Calculated properties

[r²SCAN+rVV10] bare Cu(111) slab, reaction AlHMe2 → AlMe2* + H* (AlHMe2 = hydridodimethylaluminium) at a full inhibitor layer of butanethiol (bound by BuSH → C4H9S* + ½ H2; 6.1 per nm²), less one molecule per cell,, 1.48 nm² cell: Bader charge of the reacting Al atom at the transition state = 2.29 e, Bader charge of the reacting H atom at the transition state = -0.48 e
[transition-state theory on r²SCAN+rVV10] bare TiN(100) slab, Mo(CO)6 adsorbed on a full inhibitor layer of 1-hexyne (bound by BuCCH → C6H9* + ½ H2; 5.6 per nm²), less one molecule per cell,, 1.78 nm² cell, gas at 10 Pa (remark: not checked against measurements; with estimated vibrations): log10 of the equilibrium fractional coverage by the intact molecule, ignoring reactions (250 °C) = -7.3
[transition-state theory on r²SCAN+rVV10] amorphous HfO2 with 6.7 OH per nm², reaction C6H6O3P* + H* → C6H6 + HO3P* at a full inhibitor layer of phenylphosphonic acid (bound by PhPO3H2 + OH* → PC6H5O3* + H* + H2O; 3.3 per nm²), 1.19 nm² cell (remark: this method missed its lab check on layers' densities and losses; one patch of a glass that a learned potential made; other bonds change too; the loss may only thin the layer): log10 of the net rate per site in s⁻¹, ignoring competing reactions (150 °C) = -16.8, log10 of the net rate per site in s⁻¹, ignoring competing reactions (250 °C) = -11.1, log10 of the net rate per site in s⁻¹, ignoring competing reactions (350 °C) = -7.2, log10 of the net rate per site in s⁻¹, ignoring competing reactions (450 °C) = -4.4
[rev-vdW-DF2//r²SCAN+rVV10] bare Mo(110) slab, tris(tert-butoxy)(hydroxy)silane adsorbed on a full inhibitor layer of (dimethylamino)trimethylsilane (bound by SiMe3(NMe2) → SiC5H14N* + ½ H2; 2.0 per nm²), less one molecule per cell,, 1.54 nm² cell (remark: not checked against measurements): molecular adsorption energy (negative if bound) = -1.02 eV
[HSE06-D3(BJ)//r²SCAN+rVV10] hexagonal-phase La2O3(0001) hydroxylated to 10.0 OH groups/nm², MoCl5 adsorbed on a full inhibitor layer of aniline (bound by aniline + OH* → C6H6N* + H2O; 3.3 per nm²), 1.20 nm² cell (remark: not checked against measurements; the adsorbed precursor is ionized, so this holds only at about one per cell; the slab has a lower form; the surface has many forms, and lower ones may exist): molecular adsorption energy (negative if bound) = -1.26 eV
[transition-state theory on ωB97M-V//r²SCAN+rVV10] amorphous Si3N4 with 4.3 NH2 and 4.3 NH per nm², reaction [C2H4S2]H* + Hf(NMe2)4 → [C2H4S2]Hf(NMe2)3* + HNMe2 (Hf(NMe2)4 = tetrakis(dimethylamido)hafnium) at a full inhibitor layer of 1,2-ethanedithiol (bound by ethanedithiol + NH2* → C2H5S2* + NH3; 3.4 per nm²), less one molecule per cell,, 1.16 nm² cell, gas at 10 Pa (remark: not checked against measurements; its edge-sharing tetrahedra may be unusually reactive; one patch of a glass that a learned potential made; the reference layer relaxed to a lower form; the slab has a lower form; with estimated vibrations): log10 of the net rate per site in s⁻¹, ignoring competing reactions (150 °C) = 4.0, log10 of the net rate per site in s⁻¹, ignoring competing reactions (250 °C) = 2.9, log10 of the net rate per site in s⁻¹, ignoring competing reactions (350 °C) = 1.9
[r²SCAN+rVV10] bare W(110) slab, reaction Mo(C6H6)2 → C12H11Mo* + H* (by C-H scission) at a full inhibitor layer of aniline (bound by aniline → C6H6N* + ½ H2; 2.7 per nm²), 1.48 nm² cell (remark: the inhibitors move aside, over an unknown barrier): Bader charge of the reacting W atom at the transition state = 0.43 e, Bader charge of the reacting C atom at the transition state = -0.34 e, Bader charge of the reacting H atom at the transition state = -0.23 e
[rev-vdW-DF2//r²SCAN+rVV10] bare Ru(0001) slab, reaction Si(OH)(OtBu)3 → C12H27O4Si* + H* (by O-H scission; Si(OH)(OtBu)3 = tris(tert-butoxy)(hydroxy)silane) at a full inhibitor layer of aniline (bound by aniline → C6H6N* + ½ H2; 1.9 per nm²), less one molecule per cell,, 1.57 nm² cell (remark: not checked against measurements; an unconfirmed saddle): transition-state energy (relative to the separated reactants) = -1.47 eV, activation barrier (from the adsorbed state) = 0.03 eV, shift of the transition-state energy by the inhibitor (inhibited less uninhibited surface, each at its best site) = -0.61 eV